Computed values

(-111) surface of monoclinic HfO2, bare at first, after ligand exchange of 0.8 O per nm² at a ratio of 2 Br per O, 1.31 nm² surface cell | HSE06//r²SCAN+rVV10 | ΔV_vac relative to the unmodified surface, referenced to the bulk-like potential in the slab interior: 0.41 eV
S-substituted wurtzite ZnO(10-10) (8.9 O per nm² replaced, starting from the bare surface), 1.34 nm² surface cell | rev-vdW-DF2//r²SCAN+rVV10 (remark: a rebuilt layer, which a real surface needn't reach) | ΔV_vac relative to the unmodified surface, referenced to the bulk-like potential in the slab interior: 0.56 eV
silicon (111), monolayer hydrogen-terminated (one H per top Si atom), after 7.8 H per nm² are replaced by chlorine, 1.15 nm² surface cell | rev-vdW-DF2//r²SCAN+rVV10 (remark: r2SCAN+rVV10 missed its lab check on level shifts) | ΔV_vac relative to the unmodified surface, referenced to the bulk-like potential in the slab interior: 1.04 eV
clean (110) surface of rutile-phase TiO2 following HBr adsorption to a coverage of 2.6 molecules/nm², 1.15 nm² surface cell | HSE06//r²SCAN+rVV10 (remark: sensitive to the slab's thickness) | ΔV_vac relative to the unmodified surface, referenced to the bulk-like potential in the slab interior: 0.50 eV